We ran r²SCAN+rVV10 on La- and Nb-codoped o-ZrO2 (Pca2₁), La at 6.25% and Nb at 6.25% of the cation sublattice ((001) film, 0% biaxial strain, one Zr28La2Nb2O64 SQS) and found that its mean bond length of Nb is 2.039 Å.